DFT results

We ran DFT (r2SCAN) on a Si7C(100) slab in I-42m (10.3 Å thick film) and found that its mean distance to the nearest neighbour is 2.106 Å, its distance between the film's outermost nuclei is 8.688 Å and its shortest distance between two atoms is 1.930 Å.
When ZnRh2Ge in P4/mmm is calculated with DFT-PBEsol, the elastic Debye temperature is 326.1 K.
When carborundum in Imm2 is calculated with GFN1-xTB (tight binding), the density of states within about 0.4 eV of the Fermi level is 0.216 states/eV per atom.
When a Hf-for-Y substitution in AlFe3Y2 in R-3m (1/8 substitution) is calculated with DFT (r2SCAN), the density of states within about 0.4 eV of the Fermi level is 0.895 states/eV per atom, the spin polarisation near the Fermi level is -37.43 %, the net spin moment of the cell is 18.14 μB and the largest spin moment on one atom is 2.165 μB.